Computed values

Li2NbTaO6 (R3) | DFT-PBE | computed E_gap 4.11 eV
NaLiGa2Se4 (C222_1), in the NaLiAl2Se4 lattice | PBE+D3 | computed E_gap 1.97 eV